low-density amorphous InGaZnO4 (4.75 g/cm³), O atom (neighbours Zn at 2.00 Å (which has 4 O), In at 2.03 Å (6 O), In at 2.09 Å (5 O); 3.78 Å from the defect) at an O vacancy (charge 0; the missing O was bonded to 3 In; nearest metals In at 1.9 Å, In at 2.1 Å, In at 2.4 Å, Ga at 3.3 Å and Ga at 3.6 Å) by LAK on r²SCAN geometries (remark: such values missed their lab check; a learned potential made the glass) -> nuclear quadrupole coupling constant C_Q of ¹⁷O 3.53 MHz, η (EFG) 0.49